compound; space group; case; functional; remark; result
TiAl₃; I4/mmm; substitutional bismuth on the titanium site, rich limits from the elemental reference phases or the onset of spontaneous vacancy formation, neglecting secondary compound phases; r2SCAN meta-GGA; not checked against measurements; "solution energy (Ti-rich, Bi from bulk Bi) 4.44 eV; solution energy (Al-rich, Bi from bulk Bi) 2.70 eV"
RuSi; Pm-3m; Pd on Ru's site; PBEsol on r²SCAN geometries; "not checked against measurements; may not be converged with the cell's size"; solution energy (against bulk Pd and bulk Ru) 1.42 eV
an extra Mn atom in amorphous Si3N4; -; charge 0, mean over cells' lowest sites; HSE06 on r²SCAN geometries; "not checked against measurements; a learned potential made the glass; the guest binds to a flaw of the glass in some cells; this method may prefer other sites"; solution energy (against a free Mn atom) -2.63 eV
ZrSi₂; Cmcm; gallium interstitial; r2SCAN meta-GGA; "not checked against measurements; it pushes an atom of Si off its site"; solution energy (against bulk Ga) 2.85 eV
Ta₄N₅; I4/m; substitutional manganese on the nitrogen site, most stable of the symmetry-inequivalent sites; RPBE on r²SCAN geometries; not checked against measurements; solution energy (against bulk Mn and N2) 2.64 eV
Ru₂Al₃; I4/mmm; substitutional magnesium on the ruthenium site; r2SCAN meta-GGA; not checked against measurements; solution energy (against bulk Mg and bulk Ru) 2.06 eV
single interstitial Pd atom in a-HfO₂; -; charge q = -1, EF − E_VBM = Eg/2, mean of the per-cell minimum-energy sites; HSE06 on r²SCAN geometries; "not checked against measurements; a learned potential made the glass; an electronic state is unsure; the glass settled further in some cells"; solution energy (against a free Pd atom) 0.34 eV
WSi₂; I4/mmm; substitutional yttrium on the tungsten site; RPBE on r²SCAN geometries; "not checked against measurements; may not be converged with the cell's size"; solution energy (against bulk Y and bulk W) 2.54 eV